Calculated properties

| compound | symmetry | system | method | remark | ΔEf relative to the most stable B site (Si-rich limit set by E_f = 0 for a native defect) [eV] |
|---|---|---|---|---|---|
| WSi₂ (tungsten silicide) | I4/mmm | B_{Si} | RPBE | not checked against measurements | 0.37 |